Calculated properties

Crystal; Symmetry; Case; Functional; Remark; Result
PtS2Se2V; P3m1; -; rVV10; -; "electronic density of states near the Fermi level (within about 0.2 eV) 0.460 states/eV per atom; spin polarization near EF 75.19 %; isotropic shear modulus μ (Hill approximation) 19.51 GPa; Young's modulus E in the Hill approximation 51.19 GPa; second-order elastic constant C11 113.0 GPa; second-order elastic constant C12 52.22 GPa"
MnCu4In intermetallic; F-43m; -; r²SCAN+rVV10; -; magnetization M 0.70 μ_B/atom
Cd2Mg2SSe3; Amm2; -; DFT (PBEsol); without LO-TO splitting; highest phonon wavenumber at q = 0 (without LO–TO splitting) 316 cm⁻¹
GeSi5; I-4m2; -2.4% uniaxial strain along [001]; HSE06 hybrid DFT; -; calculated smallest direct gap 0.849 eV